Formula; System; Theory; Remark; kt2 (electromechanical coupling) [%]
wurtzite GaN co-doped with Ca (16.7% of cation sites) and Zr (16.7% of cation sites); (0001) film, -2% epitaxial strain, one Ga32Ca8Zr8N48 SQS supercell; DFT (LDA); not checked against measurements; 3.0
wurtzite GaN containing 4.17 at.% chromium relative to total cations; unstressed, disorder represented by a single Ga46Cr2N48 quasirandom cell; hybrid DFT (HSE06); not checked against measurements; 2.0
wurtzite ZnO containing 8.33 at.% cadmium relative to total cations; (0001) film, +1% epitaxial strain, one Zn44Cd4O48 SQS supercell; DFT (r2SCAN); not checked against measurements; 11.0